PBE run on Cd6S5Se [P-3m1] (remark: doubtful: it includes the strain energy of another functional's geometry) finished: formation energy from the elements = -0.5 eV atom⁻¹
LAK run on BiTaSe4 [No. 187] (remark: doubtful: it includes the strain energy of another functional's geometry) finished: formation energy from the elements = -0.2 eV atom⁻¹
SCAN run on SnTeO5 [No. 38] (remark: doubtful: it includes the strain energy of another functional's geometry) finished: formation energy from the elements = -1.2 eV atom⁻¹
PET-OMat-S (machine-learned potential) run on Ag3Cu3SnBi [No. 25] finished: formation energy from the elements = 0.1 eV atom⁻¹